Task: estimate the r2SCAN+rVV10 result for a Ta atom (in F4Ta; bonded to 4 F, and to Si of the surface) of reacted TaF5 (split into F4Ta (on Si) and F (on Si)) on clean (010)-oriented NiSi surface (Pnma convention, b shorter than a and c) (coverage 0.89 per nm²) (remark: the thin slab distorts; the surface is metastable, as it has a lower form; other products may be lower).
Answer: d_min(Ta–F) 1.84 Å, distance from Ta to its farthest bonded F neighbor 2.16 Å, bond length between adsorbate Ta and surface Si 2.52 Å and height above the topmost non-hydrogen atom of the adsorbate-free surface 2.1 Å